tetragonal PdCs2H4 (No. 136); r²SCAN+rVV10; ab-plane effective electron mass 2.6 mₑ; electron effective mass along the c axis 0.59 mₑ
triclinic WZn2AgO6 (No. 1); r²SCAN; m_e* at 8° from b 6.0 mₑ; effective electron mass at 8° to the a direction 7.6 mₑ
hexagonal DyCsS2 (No. 194); r²SCAN+rVV10; ab-plane effective electron mass 0.47 mₑ; electron effective mass along the c axis 0.55 mₑ
triclinic C13H9N3O6S4 (No. 2); r²SCAN+rVV10; electron effective mass along a direction 4° from the reciprocal axis c* 15 mₑ; electron effective mass m_e* at 9° to [1−10] 20 mₑ
monoclinic C18H11BF2N2O2 (No. 4); r²SCAN+rVV10; electron effective mass m_e* at 4° to [101] 4.8 mₑ; effective electron mass in the b direction 18 mₑ
tetragonal CuK2Br5 (No. 107); r²SCAN+rVV10; ab-plane effective electron mass 0.60 mₑ; electron effective mass along the c axis 20 mₑ
tetragonal MnLa2RaS5 (No. 140); r²SCAN+rVV10; ab-plane effective electron mass 0.49 mₑ; electron effective mass along the c axis 1.1 mₑ
rhombohedral Al4CdAs4S (No. 160); r²SCAN; ab-plane effective electron mass 0.32 mₑ; electron effective mass along the c axis 0.50 mₑ
monoclinic PoCl (No. 12); r²SCAN+rVV10; effective electron mass in the b direction 0.11 mₑ; conduction-band effective mass along a 0.31 mₑ; m_e* (⊥ ab) 5.0 mₑ
monoclinic SrB2Br8 (No. 15); r²SCAN+rVV10; electron effective mass m_e* at 10° from c 1.2 mₑ; electron mass in a direction 10° away from the perpendicular to the b–c plane 1.8 mₑ; effective electron mass in the b direction 1.9 mₑ
tetragonal WCs3F8 (No. 121); r²SCAN+U; ab-plane effective electron mass 4.0 mₑ; electron effective mass along the c axis 2.8 mₑ
Gd(SH)3 (P63/m); r²SCAN; ab-plane effective electron mass 15 mₑ; electron effective mass along the c axis 12 mₑ
Nd4S3Br6 (C2/c); r²SCAN+rVV10; effective electron mass in the b direction 2.0 mₑ; electron effective mass along a direction 9° from the reciprocal axis c* 2.1 mₑ; effective electron mass at 9° to the a direction 3.8 mₑ
KNaCmTaO5 (P4/nmm); r²SCAN; ab-plane effective electron mass 0.85 mₑ; electron effective mass along the c axis 2.3 mₑ
ZnNi2F6 (P42/mnm); r²SCAN+U; ab-plane effective electron mass 0.54 mₑ; electron effective mass along the c axis 0.52 mₑ
Ba2SiTe2S2 (P21/m); r²SCAN+rVV10; electron effective mass m_e* at 6° from c 0.28 mₑ; electron mass in a direction 6° away from the perpendicular to the b–c plane 0.95 mₑ; effective electron mass in the b direction 1.9 mₑ
monoclinic RuBa2OF6 (No. 9); r²SCAN; electron effective mass along the c axis 0.056 mₑ
orthorhombic Ti3SrBa2O9 (No. 35); r²SCAN; conduction-band effective mass along a 0.47 mₑ; effective electron mass in the b direction 0.48 mₑ; electron effective mass along the c axis 11 mₑ
orthorhombic CrBeCsSe3 (No. 63); r²SCAN+rVV10; electron effective mass along the c axis 0.35 mₑ; conduction-band effective mass along a 4.5 mₑ
tetragonal Al2CaCl8 (No. 142); r²SCAN+rVV10; ab-plane effective electron mass 0.48 mₑ; electron effective mass along the c axis 0.51 mₑ
Li2GeV2SiO10 (Pm); r²SCAN; effective electron mass in the b direction 3.3 mₑ; m_e* (⊥ ab) 7.1 mₑ; conduction-band effective mass along a 22 mₑ
Mn4OF8 (Cc); r²SCAN+U; effective electron mass in the b direction 3.3 mₑ; conduction-band effective mass along the [101] axis 37 mₑ
monoclinic ScCuSrSe3 (No. 11); r²SCAN; effective electron mass in the b direction 0.35 mₑ; conduction-band effective mass along a 0.52 mₑ; m_e* (⊥ ab) 24 mₑ
KNaNb2O6 (Pm); r²SCAN; effective electron mass in the b direction 0.38 mₑ; electron effective mass m_e* at 3° from c 0.44 mₑ; electron mass in a direction 3° away from the perpendicular to the b–c plane 3.0 mₑ